Task: estimate the r²SCAN result for Sr2HfRuO6 (P2_1/c) (remark: the magnetic order is undecided).
Answer: net magnetic moment μ 0.20 Bohr magnetons per atom

Task: estimate the a learned potential, quasi-harmonic to first order, on a structure that the potential relaxed and DFT didn't result for Mn2FeNbO6 (R3).
Answer: mean linear thermal expansivity at room temperature calculated with a machine-learned force field (MLFF) 7.3 ppm/K, mean linear thermal expansion coefficient from 300 to 1000 K predicted by a machine-learning potential 8.6 ppm/K, Grüneisen γ (300 K, ML potential) 1.24, thermal pressure coefficient at room temperature from a machine-learning potential 3.65 MPa/K, linear thermal expansion coefficient along the a axis at room temperature from a machine-learning potential 7.7 ppm/K and coefficient of thermal expansion in the b direction at room temperature calculated with a machine learning interatomic potential 7.7 ppm/K